Calculated properties

With HSE06 on r2SCAN geometries, we obtain for a Zn atom (with a share of the trapped electrons; neighbours O at 1.98, 1.98 and 1.99 Å; nearest metal In at 2.61 Å; 4.49 Å from the defect) at an O vacancy holding one H (charge -1; as H on metal; the missing O was bonded to 1 In, 1 Ga and 1 Zn; nearest metals Ga at 1.6 Å, In at 2.2 Å, Zn at 2.9 Å, In at 3.3 Å and In at 3.5 Å) in a-InGaZnO (In:Ga:Zn = 5:1:6) (remark: such values missed their lab check; a learned potential made the glass; it may ionize in a larger cell; metals trap two of the electrons, and in HSE06 such forms are almost never as stable as charge +1; the sign means little, as η is near 1) a nuclear quadrupole coupling constant C_Q of ⁶⁷Zn of -7.8 MHz and an EFG asymmetry parameter η of 0.94.

Calculations on the H$_3$PO$_4$-assisted B-N hydrolysis step in aqueous etching of SiBN (modeled by the B(OH)$_2$-NHSiH$_3$ cluster) (3 additional explicit water molecules, 1 M etchant, associative mechanism) with ωB97M-V/SMD//B3LYP-D4 (remark: this method missed its lab check) yield a ΔE$_{elec}$ of the product complex vs. separated reactants of -77.8 kJ mol⁻¹.

Calculations on a free-standing (011) slab of monoclinic (P21/c) Hf$_{0.5}$Zr$_{0.5}$O$_2$ with 16 cation layers (alternately stacked hafnium and zirconium planes, uncoated) with one-shot HSE06 on r2SCAN+rVV10 orbitals and geometries (remark: this method missed its lab check; the k-mesh can miss a band edge) yield a bulk-referenced ionization potential on the side with the higher vacuum level of 7.06 eV and a bulk-referenced IP of the surface with the lower vacuum energy of 7.02 eV.

Calculations on an I atom (bonded to Ti; accepting an H bond from O; one of 3 alike) of intact adsorbed TiI4 on OH-terminated amorphous Al$_2$O$_3$ (7.2 OH nm⁻²) (adsorption density 0.90 nm⁻²) with HSE06 ΔSCF on r2SCAN+rVV10 geometries (remark: not checked against measurements; one small patch, and a learned potential made the glass; the surface is metastable, as it has a lower form; partly dissociated, with a bond stretched by over 18%; a bond of the surface opens) yield a core-level I 3d5/2 binding-energy shift (relative to I bonded to Ti in gaseous titanium tetraiodide) of -2.27 eV.

With r2SCAN on r2SCAN+rVV10 geometries, we obtain for a surface O atom (bonded to Ga, and to Si of the adsorbate; 0.4 Å below the adsorbate-free surface's top heavy atom; one of 2 alike) beside the adsorbed product of the step O-H* + O-SiMe2(NMe2)* → (O)2SiMe2* + HNMe2 (earlier: SiMe2(NMe2)2 binds at O-H and loses NMe2 as HNMe2) on OH-terminated amorphous InGaZnO$_4$ (6.9 OH nm⁻²) (adsorption density 0.86 nm⁻²) (remark: one small patch, and a learned potential made the glass; the surface is metastable, as it has a lower form; the product may have lower forms) an O Bader charge (ground state) of -1.48 e and a Q$_{Bader}$ of O (final state, incl. core-hole charge) of -0.85 e.

With LDA, we obtain for La-substituted Al$_{0.67}$Sc$_{0.33}$N in the zinc blende structure, with a La cation site fraction of 4.17% (stress-free, Al$_{30}$Sc$_{16}$La$_2$N$_{48}$ SQS supercell, one configuration) (remark: not checked against measurements) a cell parameter a of 4.542 Å.

With B3LYP-D4/C-PCM, we obtain for the first transition state in the aqueous cleavage of the Si-N bond of Si(OH)3-NHSiH3 (a cluster model of silicon nitride) by acid hydrolysis with H3O⁺ (3 further explicit waters, etchant at 1 mol/L, associative path; at this point: Si-O forms) a Si–N distance to the leaving group of 1.875 Å, an absolute value of the imaginary frequency of 125 cm^-1, a length of the forming Si–O bond of 2.349 Å and an angle between the incoming and leaving groups at the reaction center of 175 deg.

With RPBE on rescaled rev-vdW-DF2 geometries, we obtain for substitutional Rh at a top-layer Si site of the Si-terminated CoSi$_2$(111) surface (Rh displaced from the lattice site after relaxation) (remark: the same calculation in rev-vdW-DF2 missed its lab check on pure metals; the thin clean slab is slightly more stable with its upper planes slid) a Rh-for-Si substitution energy vs. solid rhodium and silicon of -0.12 eV and a segregation energy ΔE$_{seg}$ referenced to a like site 6.1 Å beneath the surface (negative values favour this site) of -0.35 eV.

Calculations on one triplet O2 molecule in PSG with a 1:8 P:Si atomic ratio (modeled as Si$_{32}$P$_4$O$_{74}$) (at rest in the lowest-energy site of one cell, centered 3.21 Å from the nearest atom of the pristine glass, shortest O–O contact 3.22 Å) with r2SCAN+rVV10 (remark: the glass is a bond-switching model; the search can miss sites where the gas takes an electron or reacts) yield a net Bader charge on the molecule of -0.01 e, a guest-to-free-molecule spin moment ratio of 0.99, a bond distance within the molecule of 1.225 Å, a largest single-atom displacement of the glass network of 0.03 Å and a host strain energy of 0.00 eV.

Calculations on the gas-phase dissociative ionization e⁻ + AlHPh → AlH + Ph⁺ + 2 e⁻ with ωB97M-V//ωB97X-D3(BJ) (remark: not checked against measurements) yield a thermochemical threshold E$_{th}$(0 K) of 10.35 eV.

Calculations on an O atom (bonded to C and Si, and to Al of the surface; O-C 1.44 Å, O-Si 1.95 Å, O-surface Al 1.85 Å; one of 2 alike) of intact adsorbed Si(OEt)4 on clean NiAl(110) (adsorption density 1.08 nm⁻²) with PBEsol ΔSCF on r2SCAN+rVV10 geometries (remark: not checked against measurements; partly dissociated, with a bond stretched by over 18%) yield a core-level O 1s binding-energy shift (relative to O bonded to C and Si in gaseous Si(OEt)4, after adding the adsorbate-free surface's work function) of -1.01 eV.

Calculations on SiBr$_2$I_ads → SiBrI_ads + Br_ads on silicon-terminated tetragonal WSi$_2$(112) with rev-vdW-DF2 (remark: not checked against measurements) yield a ΔE$_{rxn}$ (species adsorbed separately) of -0.52 eV.

With ωB97M-V//ωB97X-D3(BJ), we obtain for the gas-phase DEA channel AgCl(PH$_3$) + e⁻ → Ag(PH$_3$)⁻ (as loosely bound fragments) + Cl (remark: not checked against measurements) a thermochemical threshold E$_{th}$(0 K) of 3.33 eV.

Calculations on substitutional Rh on the Ga site in wurtzite gallium mononitride (M$_{tot}$ = 2 μ_B at q = 0, M$_{tot}$ = 3 μ_B at q = -1) with HISS (remark: such barriers missed their lab check, and real ones can be far lower) yield an E$_b$,n (classical, CC diagram, q = 0 before capture) of 0.45 eV, an E$_b$ (Marcus), electron capture, q = 0 of 0.48 eV and a Marcus barrier for hole capture in charge state -1 of 0.70 eV.

Calculations on antipolar o-Hf$_{0.25}$Zr$_{0.75}$O$_2$ (Pbca) with Ce substituted at 6.25% of the cation sites (stress-free, Zr$_{23}$Hf$_7$Ce$_2$O$_{64}$ SQS supercell, one configuration) with HSE06 on r2SCAN+rVV10 geometries (remark: not checked against measurements) yield a computed energy gap (counting any defect levels) of 4.1 eV.

Calculations on the reaction O-H* + W(NtBu)2(NMe2)2 → O-W(NtBu)2(NMe2)* + HNMe2 (first ligand exchange) on SiO$_2$(101) surface (α-cristobalite) bearing 4.9 OH/nm² as single silanols (1.63 nm² supercell) with r2SCAN+rVV10 (remark: not checked against measurements) yield an E$_{ads}$ before reaction (negative = bound) of -1.22 eV, an E(separated products) − E(separated reactants) of -1.14 eV, a reaction energy from separated reactants to separated products, best site found of -1.33 eV, a reaction energy ΔE, separated reactants → adsorbed products (before desorption) of -1.80 eV and an energy cost of desorbing the gaseous product from the surface of 0.67 eV.

With HISS, we obtain for interstitial N$_2$ in amorphous Ga-Zn-O (Ga:Zn = 1:2) (void-adjacent site where it sits as molecular N$_2$ in charge state 0, neither N bonded to a metal, E$_F$ at the CBM, relative to N$_2$ gas) (remark: a learned potential made the glass; not checked against measurements; without dispersion; one site in one model) an energy required to form the defect in charge state 0 of 0.44 eV.

With ωB97M-V//ωB97X-D3(BJ), we obtain for the gas-phase dissociative ionization e⁻ + GaFCl → GaCl + F⁺ + 2 e⁻ (remark: not checked against measurements) a thermochemical threshold E$_{th}$(0 K) of 20.44 eV.

Calculations on a pair of neutral V and Ag atoms in vacuum (lowest-energy electronic solution found, vs. two non-interacting atoms) with scalar-relativistic r2SCAN (remark: not checked against measurements) yield a V(r = 0.6 Å) of 1006.1 eV, a V(r = 0.7 Å) of 560.0 eV and a V(r = 0.8 Å) of 326.2 eV.

Calculations on the third intermediate in the aqueous cleavage of the Si-O bond of SiF3-OB(OH)3⁻ (a cluster model of borosilicate glass) by HF (3 further explicit waters, etchant at 1 mol/L, associative path; at this point: adduct) with B3LYP-D4/C-PCM yield a Si–O distance to the leaving group of 1.858 Å.

Calculations on intact adsorbed HfI4 on clean Ru(0001) (adsorption density 0.99 nm⁻²) with r2SCAN on r2SCAN+rVV10 geometries (remark: partly dissociated, with a bond stretched by over 18%) yield a work function after adsorption of 3.81 eV.

Calculations on a wurtzite-type Al$_{0.67}$Sc$_{0.33}$N(0001) capacitor with N-terminated TiN(111) electrodes at zero bias (8 cation layers thick, ordered alloy with minority cations in zigzag chains, rock-salt TiN strained to match the film, abrupt interfaces, single domain) with RPBE on r2SCAN+rVV10 geometries (remark: not checked against measurements; the electrode is strained by up to 5.6%) yield an out-of-plane electric field E$_{film}$ (negative if opposed to the polarization P) of 0.0 MV/cm.

Calculations on a surface Ru atom (bonded to 6 Al and 4 Ru, and to Cl of the adsorbate; 0.1 Å above the adsorbate-free surface's top heavy atom) beside reacted HCl (split into Cl (on Al and Ru) and H (on Ru)) on clean RuAl(110) (adsorption density 1.00 nm⁻²) with r2SCAN+rVV10 (remark: other products may be lower) yield a minimum Ru–Al bond length of 2.53 Å, a longest Ru-Al bond distance of 2.67 Å, a shortest Ru–Ru bond of 2.90 Å, a length of the longest ruthenium–ruthenium bond of 3.03 Å and a Ru–Cl bond length to the adsorbate of 2.48 Å.

With PBE0-D3(BJ)/SMD//B3LYP-D4 with no outer waters, we obtain for the aqueous conversion of [NbO(O2)(OH)(H2O)3] (distorted pentagonal bipyramidal, singlet, ligand bound by 2 O) to [Nb(O2)(OH)3(H2O)2] (pentagonal bipyramidal, singlet, ligand bound by 2 O) (balanced by liquid water; ligand, in any protonation state: peroxide) (remark: not checked against measurements) a standard Gibbs free energy change at 25 °C of -13.0 kJ mol⁻¹.

Calculations on gaseous FeF⁺ (cation of: iron monofluoride) with ωB97M-V//ωB97X-D3(BJ) yield a ground state multiplicity M of 5.

With rev-vdW-DF2, we obtain for C54 RuAl$_2$ a nearest-neighbor Al-Al distance of 2.605 Å, a nearest Al–Ru separation of 2.577 Å and a nearest-neighbor Ru-Ru distance of 3.205 Å.

With DD-r2SCAN, we obtain for substitutional Cu on the Ga site in monoclinic gallium sesquioxide (most favourable atomic arrangement for each defect charge) (remark: the supercell may bias an open shell's anisotropy; not checked against measurements) a dE_f/dε_∥ ((001) biaxial strain, tension positive, charge state +1, E$_F$ = E$_{VBM}$) of -36 meV/% and a formation energy strain slope, uniaxial tension ∥ [100], q = +1, E$_F$ − E$_{VBM}$ = 0 of -21 meV/%.

Calculations on an O atom (neighbours Ga at 1.80 Å (which has 4 O), Ga at 1.87 Å (4 O), Ga at 1.91 Å (5 O)) in a-InGaZnO (In:Ga:Zn = 1:2:1) (defect-free quenched configuration #1, spectral broadening 1 eV, measured ZnO peak used as the energy calibration standard) with LAK with a full core hole on r2SCAN geometries (remark: not checked against measurements; a learned potential made the glass) yield an O K-edge XANES peak height (absolute cross section, peak 1 of 2) of 1.36 Mb and an absolute height of the 2nd of 2 peaks in the oxygen K-edge absorption spectrum of 0.61 Mb.

With B2GP-PLYP-D3(BJ)//ωB97X-D3(BJ), we obtain for the gas-phase dissociative electron attachment e⁻ + Rh(PF3)2 → Rh(PF3)⁻ + PF3 (remark: not checked against measurements) a thermochemical threshold E$_{th}$(0 K) of -0.08 eV.

Calculations on MgAlSi (space group Pnma) with r²SCAN yield a unit-cell edge length a of 6.5643 Å, a cell parameter along the b axis of 3.9993 Å and a c of 8.0125 Å.

With rev-vdW-DF2, we obtain for the band of the bend of NH bonded to three Al (12 modes per cell) on AlN(10-10), with one NH2 on each top Al and one H on each top N (0.9 nm² cell) a harmonic vibrational frequency (intensity-weighted average) of 950 cm^-1.

With r²SCAN, we obtain for an O atom (bonded to 1 In and 3 Zn at 1.91 to 2.18 Å) (the higher in coupling of 2 such) in non-crystalline In-Zn oxide of metal composition In:Zn = 1:2 (pristine structure from quench run 1) (remark: such values missed their lab check; a learned potential made the glass) a ¹⁷O quadrupolar coupling constant C_Q of 4.08 MHz and an EFG asymmetry parameter η of 0.10.